DFT results

rhombohedral Hg4Se3Te (space group R3m, #160) by Stillinger-Weber (force field) -> GH 16.81 GPa, Hill-averaged Young's modulus 45.18 GPa, C11 71.36 GPa, C12 36.75 GPa, C13 34.94 GPa, C33 77.05 GPa
tetragonal Ta4Mo (space group I4/m, #87) by EAM (force field) -> GH 76.43 GPa, Hill-averaged Young's modulus 203.9 GPa, C11 307.5 GPa, C12 146.1 GPa, C13 166.2 GPa, C33 270.4 GPa
Ti2Os3P2 (space group R3m) by PET-OMat-S (machine-learned potential) -> GH 66.54 GPa, Hill-averaged Young's modulus 180.8 GPa, C11 327.5 GPa, C12 165.0 GPa, C13 168.8 GPa, C33 266.5 GPa
Cd4Hg2STe5 (space group P3m1) by GGA-PBEsol -> GH 13.61 GPa, Hill-averaged Young's modulus 36.92 GPa, C11 64.64 GPa, C12 33.37 GPa, C13 29.65 GPa, C33 71.20 GPa